According to PBEsol on HSE06 geometries, interstitial H (charge +1; 4.8 Å into the 4H-SiC from the interface; nearest its centre are H at 0.0 Å, C at 1.1 Å and Si at 1.8 Å) in a stack of 4H-SiC(11-20) surface covered with nitrided SiO2 (remark: atoms' shifts narrowly missed their lab check; one small model of the interface) has a mean initial-state C 1s core-electron binding energy shift (ΔCEBE) induced by the defect on 2 atoms lying 3.1 Å from its centre of 0.52 eV, an initial-state ΔBE(C 1s) due to the defect (single atom, lower ΔBE of 2 site types 3.3 Å from defect center) of 0.37 eV and a defect-induced C 1s XPS binding energy shift in the initial-state approximation for the one atom of the higher-valued of 2 types located 3.3 Å from the center of the defect of 0.50 eV.